Simulation summary

According to N12, In3AlGa4As6Sb2 [Cm] (remark: doubtful: it includes the strain energy of another functional's geometry) has an energy relative to the composition-weighted average of Ga2Al2As3Sb and Ga2In2As3Sb in their Cmm2 forms of 6.619 meV/atom.